Computed values

When Cu3Ni (space group P4/mmm) is calculated with PET-OMat-S (machine-learned potential), the enthalpy of formation is 0.01 eV per atom.
When Fr2HfH6 (space group P-3m1) is calculated with HSE, the enthalpy of formation is -0.12 eV per atom.
We ran LAK on NbW3S4Se4 (space group P-6m2) (remark: doubtful: it includes the strain energy of another functional's geometry) and found that its enthalpy of formation is -0.73 eV per atom.
We ran r²SCAN on Co6Sn5Al (space group Cmmm) and found that its enthalpy of formation is 0.14 eV per atom.
We ran r²SCAN on Mg4NiRhPt2Sb4 (space group I222) (remark: doubtful: it includes the strain energy of another functional's geometry) and found that its enthalpy of formation is -0.51 eV per atom.
When mercury sulfide (HgS) (space group R3m) is calculated with LDA, the enthalpy of formation is -0.36 eV per atom. In the lab, HgS (cinnabar (red), P3121) shows a formation enthalpy of -13.9 kcal/mol.
When NbAu2Zn (space group Fm-3m) is calculated with AM05 (remark: doubtful: it includes the strain energy of another functional's geometry), the enthalpy of formation is -0.09 eV per atom.
When ZrNb6C2N5 (space group Imm2) is calculated with TM, the enthalpy of formation is -1.09 eV per atom.
We ran r²SCAN-L on CoAu3 (space group I4/mmm) (remark: not the ground state; doubtful: it includes the strain energy of another functional's geometry) and found that its enthalpy of formation is 0.23 eV per atom.
We ran LDA on Ge3As2Sb (space group C2/m) (remark: doubtful: it includes the strain energy of another functional's geometry) and found that its enthalpy of formation is 0.03 eV per atom.
When Ba2PtFeZn6 (space group Fm-3m) is calculated with SevenNet-l3i5 (machine-learned potential), the enthalpy of formation is -0.20 eV per atom.
We ran r²SCAN on BaCaTi2O6 (space group P4/mmm) and found that its enthalpy of formation is -3.43 eV per atom.
When In8Pb3 (space group C2/m) is calculated with PET-OMAD-S (machine-learned potential) (remark: doubtful: it relaxed to a cell whose proportions differ from the given one's by over 8%), the enthalpy of formation is 0.01 eV per atom.
We ran r²SCAN on ordered Hg0.6Cd0.4Te (space group R-3m) and found that its enthalpy of formation is -0.17 eV per atom.
When Nb3Co2NiSi3 (space group P3m1) is calculated with MS1 (remark: doubtful: it includes the strain energy of another functional's geometry), the enthalpy of formation is -0.22 eV per atom.
We ran PET-OMAD-S (machine-learned potential) on In2Al4P3Sb3 (space group P3m1) and found that its enthalpy of formation is -0.21 eV per atom.
When KMn2Br7 (space group Cmmm) is calculated with HSE (remark: not the ground state), the enthalpy of formation is -1.06 eV per atom.
When HfMoVS6 (space group P312) is calculated with r²SCAN+D3(BJ), the enthalpy of formation is -1.18 eV per atom.
When Ba2CaSb2 (space group P-3m1) is calculated with HSE, the enthalpy of formation is -1.11 eV per atom.
We ran LDA on SnZrSe2Te2 (space group C2/m) (remark: doubtful: it includes the strain energy of another functional's geometry) and found that its enthalpy of formation is -0.59 eV per atom.
When PtNi2Sn4 (space group R-3m) is calculated with optB88-vdW (remark: doubtful: it includes the strain energy of another functional's geometry), the enthalpy of formation is -0.19 eV per atom.
We ran GGA-PBEsol on MnRhCoSi (space group F-43m) and found that its enthalpy of formation is -0.49 eV per atom.
We ran r²SCAN on Mn3Co2 (space group C2/c) (remark: doubtful: a missing or small moment may come from starting with too little spin, or none) and found that its enthalpy of formation is 0.40 eV per atom.
When Sr2Ca3Pt2 (space group C2/m) is calculated with HSE, the enthalpy of formation is -0.65 eV per atom.
When CaSb4 (space group P21/c) is calculated with HSE, the enthalpy of formation is -0.36 eV per atom.
We ran r²SCAN on Sr2WTiO6 (space group C2/m) and found that its enthalpy of formation is -3.05 eV per atom.
When Hf2AlO (space group P63/mmc) is calculated with HSE, the enthalpy of formation is -1.34 eV per atom.
We ran r²SCAN on MgZn3SeSTe2 (space group Cm) and found that its enthalpy of formation is -0.87 eV per atom.
We ran r²SCAN on GaAl2C (space group R-3m) and found that its enthalpy of formation is -0.05 eV per atom.
When ordered Sc0.625Ga0.375N (space group Cmm2) is calculated with mBEEF (remark: doubtful: it includes the strain energy of another functional's geometry), the enthalpy of formation is -1.30 eV per atom.
We ran MS2 on SnPtSe4 (space group C2/m) (remark: doubtful: it includes the strain energy of another functional's geometry) and found that its enthalpy of formation is -0.42 eV per atom.
When LiScTi2O6 (space group R3) is calculated with vdW-DF-C09 (remark: doubtful: it includes the strain energy of another functional's geometry), the enthalpy of formation is -3.37 eV per atom.